{"formula": "Li2NbO6Ta", "sg": "R-3", "case": "(0001) plane strained biaxially by +3%", "xc": "MACE-MPA-0 (machine-learned potential)", "wavenumber of the lowest-lying optical phonon at the Brillouin zone centre (negative if imaginary) [cm-1]": -135.0}
{"formula": "PdTa2S3Se3", "case": "sheet, +2.4% uniaxial strain in its plane, at right angles to a shortest lattice vector", "xc": "GGA-PBE", "density of states N(E) averaged over approximately EF ± 0.2 eV [states/eV per atom]": 0.133, "strain energy [meV per atom]": 4.848, "2D uniaxial stress σ (positive in tension) [N/m]": 1.903}
{"formula": "MnPd", "sg": "R-3m", "xc": "SevenNet-l3i5 (machine-learned potential)", "remark": "not the ground state", "ΔHf [eV per atom]": 0.04}
{"formula": "CHf2Si", "sg": "R-3m", "case": "(0001) plane strained biaxially by +1%", "xc": "GGA-PBE", "a-axis length [Å]": 3.329, "c lattice constant [Å]": 19.74, "ρ [g cm⁻³]": 10.44, "mean nearest-neighbor separation [Å]": 2.422, "distance from silicon to the closest atom in its first coordination shell [Å]": 2.798, "maximum distance from Si to its first-shell neighbors [Å]": 2.798}
{"formula": "CaO3Sr2", "sg": "P-3m1", "case": "(0001) plane strained biaxially by +1.2%", "xc": "GGA-PBE", "a-axis length [Å]": 3.638, "c lattice constant [Å]": 8.756, "ρ [g cm⁻³]": 4.357, "mean nearest-neighbor separation [Å]": 2.543, "distance from calcium to the closest atom in its first coordination shell [Å]": 2.499, "maximum distance from Ca to its first-shell neighbors [Å]": 2.499}
{"formula": "PbS2Zn", "sg": "P4mm", "xc": "r²SCAN", "atomic volume [Å³ per atom]": 23.4}
{"formula": "w-BN", "case": "(0001) plane strained biaxially by +1%", "xc": "LDA", "strain energy [meV per atom]": 3.956, "average of the two in-plane principal stresses (tension taken as positive) [GPa]": 10.76}
{"formula": "KO4ScSi", "sg": "P6_3", "xc": "r²SCAN", "ρ [g cm⁻³]": 2.497, "mean nearest-neighbor separation [Å]": 1.854, "a-axis length [Å]": 5.390, "c lattice constant [Å]": 9.311, "avg. NN distance at the Sc site (4 neighbors) [Å]": 1.968}
{"formula": "VZrS2Se2", "sg": "P-3m1", "xc": "PBE+D3(BJ)", "density of states N(E) averaged over approximately EF ± 0.2 eV [states/eV per atom]": 0.422, "near-EF spin polarization [%]": 63.20, "highest spin moment of any atom [μB]": 1.192}
{"formula": "L12 Fe3Pt", "xc": "LDA", "density of states N(E) averaged over approximately EF ± 0.2 eV [states/eV per atom]": 1.385, "average Fermi velocity [10⁵ m/s]": 2.896, "near-EF spin polarization [%]": -11.59, "highest spin moment of any atom [μB]": 2.391, "experimental value": "ordered moment = 2.7 μB (Cu3Au type, for Fe, 4.2 K, atomically ordered)"}
{"formula": "B6Co2La3Rh6", "sg": "Fmmm", "xc": "GGA-PBE", "ΔHf [eV per atom]": -0.62}
{"formula": "CGe4Si3", "sg": "P3m1", "xc": "GGA-PBE", "atomic volume [Å³ per atom]": 19.6}
{"formula": "As6Ga2In5P", "sg": "R3m", "xc": "r²SCAN", "calculated band gap Eg [eV]": 0.21}
{"formula": "O5Ta2", "sg": "Cmmm", "case": "starting from the P2/m structure", "xc": "GGA-PBE", "ΔE relative to Cmmm [meV per atom]": 0.00}
{"formula": "Mg3Zn2Cd3S8", "sg": "Pm", "xc": "r²SCAN", "ΔHf [eV per atom]": -1.15}
{"formula": "MgO5Zn4", "sg": "C2/m", "case": "(001) plane strained biaxially by -0.5%", "xc": "GGA-PBEsol", "strain energy [meV per atom]": 0.433, "average of the two in-plane principal stresses (tension taken as positive) [GPa]": -1.422}
{"formula": "BiFeO6Sc2", "sg": "R3", "case": "+4.5% equibiaxial strain in (11-20), other strain components zero", "xc": "LDA", "calculated band gap Eg [eV]": 1.07}
{"formula": "N3TiWZr", "sg": "P3m1", "xc": "GGA-PBEsol", "ρ [g cm⁻³]": 9.814, "mean nearest-neighbor separation [Å]": 2.149, "a-axis length [Å]": 3.064, "c lattice constant [Å]": 7.596, "avg. NN distance at the W site (6 neighbors) [Å]": 2.155}
{"formula": "CoAuTl3", "sg": "P3m1", "xc": "MACE-MPA-0 (machine-learned potential)", "atomic volume [Å³ per atom]": 23.2}
{"formula": "O6Sr2TiZr", "sg": "P4/mcc", "xc": "MACE-MPA-0 (machine-learned potential)", "maximum zone-centre vibrational frequency of the computational cell [cm-1]": 826.8, "energy difference ΔE with respect to the I4/m ordered configuration [meV per atom]": 12.23}
{"formula": "AlGaIn3N8Y3", "sg": "Cm", "xc": "LDA", "atomic volume [Å³ per atom]": 12.1}
{"formula": "α-OPb", "xc": "optB86b-vdW", "calculated band gap Eg [eV]": 1.26, "experimental value": "band gap = 1.96 eV (α, direct)"}
{"formula": "BiSbSeTe2", "case": "sheet, +3% biaxial strain in its plane", "xc": "GGA-PBE", "remark": "doubtful", "conduction band minimum below the vacuum level [eV]": 5.01}
{"formula": "BiN2Th2", "sg": "I4/mmm", "case": "external pressure of 2 GPa", "xc": "GGA-PBEsol", "wavenumber of the lowest-lying optical phonon at the Brillouin zone centre (negative if imaginary) [cm-1]": 62.21}